First-principles data

La2Sb in I4/mmm, (001) biaxial strain, ε = +3.6%
functional: r²SCAN
computed band gap: 0.0 eV
observed: unstrained La2Sb (I4/mmm): band gap = 0 eV (a metal, no gap)